With r2SCAN, we obtain for PdAl3 (P21/m) an energy of formation of -0.5 eV per atom. Calculations on Ti4PdS8 (F-43m, No. 216) with r2SCAN yield a states at the Fermi level of 0.16 per eV per atom. Calculations on LiCaGaN2 (P21/c) with r2SCAN yield an electron mass (at 3° from the normal to the bc plane) of 0.26 m_e, an electron mass (at 3° from c) of 0.32 m_e and an electron mass (along b) of 0.34 m_e. Calculations on GaPtIrSc (Pmmm, No. 47) with r2SCAN yield a plasma frequency of 5.67 eV, a rms Fermi velocity of 6.85 ×10⁵ m/s, a resistivity times mean free path of 11.2 ×10⁻¹⁶ Ω m², a lowest plasma frequency of 4.29 eV, a highest plasma frequency of 7.72 eV and a resistivity times mean free path along best axis of 6.41 ×10⁻¹⁶ Ω m².